1. NiVO3 in P-1: r2SCAN+U (on a learned potential's structures, which DFT didn't relax again where its forces were small, with any size correction from that potential's own relaxations) Em (O vacancy, 3D) 1.25 eV